DFT results

We ran PBEsol on TiRu₃Al₂ (Cmmm, orthorhombic) and found that its mean atomic volume is 13.5 A^3/atom.

We ran OFR2 on ZrNb₂N₃ (P6̄m2, hexagonal) and found that its density of states N(E) averaged over approximately EF ± 0.4 eV is 0.308 states/eV per atom.

When a two-dimensional crystal of alpha-titanium(III) chloride (R3̄, rhombohedral) (1 layer) is calculated with LDA (remark: doubtful: it includes the strain energy of another functional's geometry), the ΔHf is -1.88 eV/atom.

We ran PBEsol on a (100) thin film of LaRhSb₂ (about 13 Å thick (on the ordered crystal's own axes), with Ce for the outermost La) and found that its average nearest-neighbor distance is 2.823 angstrom, its out-of-plane distance between the outermost atoms is 11.28 angstrom and its distance from a substituent to the closest unsubstituted atom of the slab is 3.002 angstrom.